Computed values

Compound; Space group; Theory; Resistivity ρ at 300 K [uOhm cm]
Zr6IrPd; #139; GGA-PBEsol; 46.4
Sc3MgO; Pm-3m; GGA-PBEsol; 24.1
TaTiW3; I4mm; GGA-PBEsol; 10.8
Ti4WIn3; #123; r²SCAN; 85.8